First-principles data

[PBE] LaY3Al4O12 (Im-3m): formation energy = -3.19 eV per atom